Simulation summary

formula, space group, method, formation energy [eV/atom]
Cd₂TeS, "P-4m2, tetragonal", r2SCAN+rVV10, -0.61
ThTaC₂, "R-3m, rhombohedral", r2SCAN, -0.48